Crystal, Case, Theory, Result
gaseous SiMe(OMe)3, name: trimethoxy(methyl)silane, ωB97X-D3(BJ), zero-point energy 4.527 eV
gaseous In(OH)2, name: dihydroxoindium, ωB97X-D3(BJ), zero-point energy 0.689 eV; lowest harmonic wavenumber 136 cm-1; highest harmonic wavenumber 3888 cm-1
gaseous TeHEt⁺, "doublet, cation of: ethylhydridotellurium", ωB97X-D3(BJ), zero-point energy 1.969 eV
gaseous SiCl3, name: silicon trichloride, ωB97X-D3(BJ), zero-point energy 0.140 eV
gaseous MnO(OH)⁻, "sextet, anion of: hydroxooxomanganese", ωB97X-D3(BJ), zero-point energy 0.371 eV
gaseous AlH(tBu), name: (tert-butyl)hydridoaluminium, ωB97X-D3(BJ), zero-point energy 3.445 eV
gaseous HfCl2(OMe)⁺, "singlet, cation of: dichloro(methoxo)hafnium", ωB97X-D3(BJ), zero-point energy 1.217 eV; lowest harmonic wavenumber 48 cm-1; highest harmonic wavenumber 3195 cm-1
gaseous B(OiPr), name: isopropoxoboron, ωB97X-D3(BJ), zero-point energy 2.738 eV